Formula; Case; Method; Remark; BDE(0 K) [eV]
gas-phase dissociation SnCl2(thf) → SnCl2 + THF; thf: tetrahydrofuran; PBE0-D3(BJ)//ωB97X-D3(BJ); not checked against measurements; 0.83
gas-phase dissociation GeMe3(OH) → GeMe2(OH) + CH3; -; PBE0-D3(BJ)//ωB97X-D3(BJ); not checked against measurements; 3.30
gas-phase dissociation InEtCl → InCl + C2H5; -; ωB97M-V//ωB97X-D3(BJ); not checked against measurements; 0.45
the gas-phase dissociation Ga(CF3) → Ga + CF3; -; ωB97M-V//ωB97X-D3(BJ); not checked against measurements; 2.84